Computed values

GaAlAs2 (P-4m2) with Mg on 3.12% of the Ga sites (3.4×10²⁰ cm⁻³) (ordered alloy, periodic array of neutral dopants, at the undoped r2SCAN lattice, site symmetry -42m) was studied in r2SCAN (remark: not checked against measurements), where its average bond length around Mg equals 2.546 angstrom, its Mg off-center displacement equals 0.00 angstrom and its mean radius R_1 of the replaced atom's first coordination shell in the dopant-free host equals 2.460 angstrom.